DFT results

HSE06@PBE predicts that 2H-LiNbS$_2$ has a calculated lowest direct bandgap of 2.033 eV.

B3LYP predicts that orthorhombic Ba$_3$ZrTi$_2$O$_9$ (Pmm2) (ε_[010] = -2.4%, uniaxial) has a calculated lowest direct bandgap of 4.419 eV.

GW (G0W0 from PBE) gives Sn2HfGeAs4 (Cm) a calculated lowest direct bandgap of 0.995 eV.

GGA-PBEsol predicts that 4H-ZnSe has a calculated lowest direct bandgap of 1.091 eV. Measurements on ZnSe (F-43m) find a band gap of 2.6 eV (0 K).

GGA-PBEsol predicts that trigonal CdHgZnS$_3$ (P3m1) (-2.4% (0001) biaxial strain) has a calculated lowest direct bandgap of 0.393 eV.

HSE06@PBE gives cubic Cs$_2$KInI$_6$ (Fm-3m) (under biaxial strain of +2.4% in the (001) plane, other dimensions fixed) a calculated lowest direct bandgap of 2.097 eV.

HSE06@PBE gives trigonal PbZnSe$_2$ (P3m1) a calculated lowest direct bandgap of 1.875 eV.

PBE0@PBE gives a sheet of SnPtS2Se2 (+0.5% uniaxial strain in its plane, at right angles to a shortest lattice vector) a calculated lowest direct bandgap of 2.686 eV.

AM05 predicts that monoclinic ordered Sc$_{0.125}$Ga$_{0.125}$Al$_{0.75}$N (C2/m) (+1.5% (100) biaxial strain) has a calculated lowest direct bandgap of 2.707 eV.

GW (G0W0 from PBE) predicts that cubic diamond (C) (-1.5% (001) biaxial strain) has a calculated lowest direct bandgap of 7.276 eV. Experiment gives unstrained C (diamond, Fd-3m) a smallest direct gap of 7.02 eV (single crystal, 295 K, type IIb, optical).

HSE gives monoclinic NbCl$_5$ (P2$_1$/c) a calculated lowest direct bandgap of 3.286 eV. Measurements on NbCl5 (C2/m) find a band gap of 2.7 eV.

DFT-LDA predicts that orthorhombic BaSrZrPbO$_6$ (Pmmm) has a calculated lowest direct bandgap of 2.198 eV.